Simulation summary

crystal; symmetry; system; functional; remark; result
TiN; Fm-3m; ordered alloy with Cu on 1 of 8 Ti sites, neutral Ti7CuN8 cell of symmetry R3m, in tension along [100], other stresses relaxed; r2SCAN; the cell distorts with no load, and only one orientation of that was followed; "elastic strain energy per atom under a tensile strain of 9.4% 68.3 meV/atom; elastic strain energy per atom under a tensile strain of 10% 74.5 meV/atom"
copper; Fm-3m; brittle cleavage along a (100) sheet of Be solutes occupying Cu lattice sites, beryllium sheet concentration 3.92/nm², equivalent to 1 in every 4 primitive planar cells, neutral supercell, split at an interlayer distance of 1.79 Å and then relaxed, Be on the exposed face; r2SCAN; -; E_vac − EF (of the face with Be) 4.48 eV
splitting of surface-bound SiH4 into adsorbed SiH3 and one hydrogen adatom on the silicon-terminated (10-12) face of NbSi2 precovered with 6.5 bromine atoms per square nanometer; -; simulation cell of 1.53 nm² in the surface plane; optB88-vdW//rev-vdW-DF2; "the same calculation in rev-vdW-DF2 missed its lab check on clean surfaces' barriers; the surface itself rearranges"; "ETS − EIS, with the adsorbed reactant as initial state 0.80 eV; activation barrier for the back reaction starting from separately adsorbed products 0.78 eV; ETS − E(gas-phase reactant) 0.52 eV"
amorphous Ga-Zn-O with Ga:Zn = 1:5; -; "O atom (bonded to 1 Ga and 2 Zn; 2.79 Å from the defect) at an O vacancy holding one H (charge -1; as H on metal; the missing O was bonded to 4 Zn; nearest metals Zn at 1.6 Å, Zn at 1.8 Å, Zn at 1.8 Å, Zn at 2.5 Å and Zn at 3.4 Å)"; r2SCAN; "not checked against measurements; a learned potential made the glass; metals trap two of the electrons, and in HSE06 such forms are almost never as stable as charge +1; without the cell's charged background, about 0.2 eV higher per unit of positive charge; with the core hole its sign may differ"; "initial-state O 1s core-level binding energy shift relative to the O average in the defect-free film -0.23 eV; initial-state oxygen 1s core-electron binding energy minus that of the same atom without the defect -0.16 eV"
monoclinic ZrO2; P21/c; Cl on O's site next to interstitial F, charge -1, spin 1/2, on the O site with 3 Zr at a mean 2.09 Å, about C1 symmetry, nucleus: Zr with 6 O at 2.12 to 2.30 Å and 1 Cl at 2.48 Å, with the most spin; r²SCAN on HSE06 geometries; "hardly checked against measurements for such a metal; the orbital term is left out, and may be large; the isotropic part lacks core polarization; in a test radical the isotropic part was over 25% off the all-electron value"; axial hyperfine parameter b of ⁹¹Zr (defined by A∥ = a + 2b) 8.96 MHz
reaction MoH2(Cp)* → MoH2* + (Cp)* on Si-terminated Mo5Si3(110); -; -; harmonic transition-state theory on RPBE//rev-vdW-DF2; "the saddle has no imaginary mode on a rigid slab; the barrier may be far too high, as the path may not begin at the reactant's lowest pose"; "decadic logarithm of the forward rate coefficient in s⁻¹ at 200 °C -14.0; decadic logarithm of the forward rate coefficient in s⁻¹ at 300 °C -9.3; decadic logarithm of the forward rate coefficient in s⁻¹ at 400 °C -6.0; log10 kb (s⁻¹ per site, unit coverages) at 300 °C 10.7"
an intermediate of the gas-phase ligand exchange Ti(N(CH3)2)2Cl2 + SiH2Cl2 → Ti(N(CH3)2)Cl3 + SiH2ClN(CH3)2; -; singlet, with both the old and the new bonds; PBE0-D3(BJ)//ωB97X-D3(BJ); not checked against measurements; relative enthalpy ΔH at 298 K (isolated reactants taken as zero) -2.9 kJ mol⁻¹
SiI3OCH(CH3)2* dissociation into CH3CH(CH3)O* and SiI3* on the Si/Ti-terminated Ti5Si3(0001) surface; -; -; r²SCAN+rVV10//rev-vdW-DF2; "not checked against measurements; run without spin, with rev-vdW-DF2's change with spin added; the program warned about an electronic state; an adsorbate has partly split"; ΔrE for separately adsorbed species -2.23 eV
amorphous InGaZnO4 capped with amorphous SiO2; -; "O atom (bonded to 1 Ga at 1.84 Å, 1 Zn at 2.16 Å and 2 In at 2.22 to 2.44 Å; 2.8 Å from the defect's centre; 3.8 Å into the amorphous InGaZnO4 from the interface) at interstitial O (charge -2; 3.6 Å into the amorphous InGaZnO4 from the interface) in a stack"; r²SCAN ΔSCF on HSE06 geometries; "atoms' shifts narrowly missed their lab check; one small model of the interface; includes a wider rearrangement of the stack"; O 1s core-level shift relative to the same atom in the defect-free structure -0.44 eV
h-boron nitride; -; (O_N–Mg_B) defect complex, at the measured lattice, charge +1, spin 1/2, about Cs symmetry, nucleus: B with 3 N at 1.44 to 1.45 Å, 3.76 Å from the atom with the most spin, mean of 2 alike; HSE06; -; "¹¹B quadrupolar coupling constant CQ 3.72 MHz; η_EFG 0.02; atomic spin population (Voronoi partitioning) 0.003 electrons; l = 0 projected spin population in the atom's PAW sphere 0.001 electrons; PAW-sphere p spin population of the atom 0.002 electrons"
hexagonal La2O3(0001), originally bare, after O-to-Cl substitution of 1.7 O per nm² at 2 Cl per replaced O; -; reaction O(surface) + Cl2(g) → 2 Cl(surface) + 1/2 O2(g), lateral cell area of 1.20 nm²; HSE06//r²SCAN+rVV10; not checked against measurements; mean energy of reaction for building up this coverage from zero -1.87 eV
2H-tungsten diselenide; -; Re_W, 2H polytype, at the measured lattice, charge -1, atom: Re with 6 Se at 2.46 to 2.55 Å and 2 W at 3.01 to 3.02 Å, part of the defect; r²SCAN ΔSCF; "such values missed their lab check, which had only other elements; the frozen core may make Re's shifts too large"; "ΔEB(Re 4f) relative to Re_W (q = +1) -1.47 eV; initial-state contribution to the Re 4f core-level shift relative to substitutional Re on the W site in charge state +1 -1.45 eV; Re 4f XPS shift due to final-state effects (referenced to rhenium substituting for tungsten in the +1 charge state) -0.02 eV"
adsorbed Pb monomer on clean NiSi(010) (Miller indices referred to the Pnma cell with shortest edge b); -; -; r²SCAN+rVV10; "this method missed its lab check on metal adatoms; the thin slab distorts; the surface is metastable, as it has a lower form"; adatom adsorption energy, E_ads = E(slab+atom) − E(slab) − E(atom) -4.000 eV
Ni3Si; Pm-3m; Ru migration by the vacancy mechanism, on Ni's site, paired with a vacancy of Ni; RPBE on r²SCAN geometries; not checked against measurements; vacancy–solute binding energy, positive for attraction 0.14 eV
MgZnSe2; P-4m2; Sc_Zn, ordered alloy; r²SCAN+rVV10; -; Q_Bader(Sc), q = +1 1.80 e
reaction Hf(CH3O)(MeCp)2(CH3)(NH)* + H* → Hf(CH3O)(MeCp)2(NH)* + CH4* on Hf/N-terminated HfN(100); -; -; harmonic transition-state theory on RPBE//rev-vdW-DF2; a much lower path may exist; "log10(kf/s⁻¹) at 200 °C, per site at unit coverages -12.8; log10(kf/s⁻¹) at 300 °C, per site at unit coverages -8.2; log10(kf/s⁻¹) at 400 °C, per site at unit coverages -4.9; log10 kb (s⁻¹ per site, unit coverages) at 300 °C -10.8"
CH2 adsorbed on Mo(110) precovered with 2.7 CH2CHCH2 per nm²; -; 1.12 nm² cell; rev-vdW-DF2; -; "d(C_ads–Mo_surf), shortest 2.19 Å; d(H_ads–Mo_surf), shortest 1.96 Å; longest C–H bond in the adsorbed species 1.18 Å"
alpha-alumina; R-3c; (Ga_Al–F_O) defect complex, charge 0, spin 1/2, about C1 symmetry, nucleus: O with 3 Al at 1.82 to 1.94 Å and 1 Ga at 2.21 Å, 2.21 Å from the atom with the most spin; PBEsol on HSE06 geometries; this charge is never the stable one; "¹⁷O isotropic hyperfine coupling constant -56.4 MHz; anisotropic part b of the ¹⁷O hyperfine interaction (A∥ = a_iso + 2b) -8.25 MHz; ¹⁷O CQ 2.24 MHz; atomic spin population (Voronoi partitioning) 0.058 electrons"
SiO2(101) (α-cristobalite, 4.9 single silanols/nm²); -; "band of the symmetric Si-C stretch of CH3 bonded to Si (mixed with the symmetric Si-O stretch of O bonded to two Si; one mode per cell) at the reacting site before the step O-SiMe3* + Al2Me6 → O-Al2Me5* + SiMe4 (earlier: SiMe3(NMe2) binds at O-H and loses NMe2 as HNMe2), lateral cell size 1.6 nm²"; rev-vdW-DF2; -; average length of the bonds undergoing the stretching vibration 1.871 Å
bare, distorted (100) surface of cubic TaN; -; Si atom (bonded to O and 3 C) of intact adsorbed SiMe3(OMe), surface coverage 0.65 nm⁻²; r²SCAN on r²SCAN+rVV10 geometries; "the thin slab distorts; the surface is metastable, as it has a lower form; at best metastable, as a reacted form is lower; the hole is probably overscreened in this small cell"; "Bader atomic charge q(Si) in the core-hole final state, hole charge counted 2.11 e; Bader electrons gained by the adsorbate upon core-hole creation (overestimates the charge transfer) 0.53"
hydrolytic cleavage of the aluminum–phosphorus bond of the AlP model compound AlCl2(H2O)-PH2 by H2O in an aqueous medium; -; +3 explicit H2O, pure H2O, hydrolysis; LC-ωPBE-D3(BJ)/SMD//B3LYP-D4; "this method missed its lab check; the change with temperature is unreliable; the metal has fewer neighbors than in many solids, so may react far more easily than its film; the metal may hold too few waters; ωB97M-V's barriers on metals are below measured ones"; "log₁₀(k_TST/s⁻¹) per bond (pure H₂O, 80 °C) 8.5; log₁₀(k_TST/s⁻¹) per bond (pure H₂O, 160 °C) 8.0"
model 2 of the HfO2/SiO2/Si(001) stack; -; "O atom (bonded to 2 Si at 1.63 to 1.64 Å with an angle of 149°; 2.0 Å from the defect's centre; at the Si/SiO2 interface at the channel's upper face) at a Si dangling bond (backed by two Si and one O) with added F (charge 0; 0.1 Å into the amorphous SiO2 from the Si/SiO2 interface at the channel's upper face) in a stack"; r²SCAN ΔSCF on HSE06 geometries; "atoms' shifts narrowly missed their lab check; one small model of the interface"; O 1s core-level shift relative to the same atom in the defect-free structure 0.15 eV
reaction Ir(EtCp)* + O* → Ir(cyclo[C(CH2CH2)CHCHCHCH])* + OH* on Ir(100); -; -; rev-vdW-DF2; -; "C-H bond length in the transition state (breaking bond) 1.40 Å; H···O distance in the TS geometry (bond making) 1.32 Å; rigid-slab imaginary frequency at the first-order saddle point, given as a positive number 1574 1/cm; net charge on the adsorbate at the saddle point (Bader partitioning) -0.41 e; ΔE_ZPE‡ for the forward reaction -0.15 eV"
the gas-phase ligand exchange AlH(CH3)Cl + SiH4 → AlH2Cl + SiH3CH3; -; -; ωB97X-D3(BJ); -; "length of the newly formed Al–H bond in the first product 1.57 Å; MBO(Al–H) for the new bond in the first product 0.95; Hirshfeld charge q(Al) in the first product 0.52 e; d(Si–C) of the new bond in the second product 1.87 Å; Mayer bond index for the Si-C bond formed in the second product 1.10; Hirshfeld atomic charge of Si in the second reaction product 0.31 e"